First-principles data

formula, symmetry, system, theory, mass-weighted lattice relaxation ΔQ between the +3 and +2 charge states [amu^½ Å], peak atomic displacement for the +3/+2 charge-state pair [Å]
monoclinic HfO2, P21/c, "interstitial Mo, net spin 1 μB at charge +3 and 2 μB at charge +2, in a metastable form at charge +3", DFT-r2SCAN, 1.92, 0.10